CuO8P2V [P2_1/m] by r²SCAN => elastic constant (C11) 102 GPa, elastic constant (C12) 0.8 GPa, elastic constant (C13) 36.8 GPa, elastic constant (C22) 185 GPa, elastic constant (C23) -8.6 GPa, elastic constant (C33) 136 GPa